Computed values

Q: What does DFT (r2SCAN) give for B8 Mn7 V1 in C2 (dopants close together)?
A: The shortest V–V distance is 2.618 angstrom.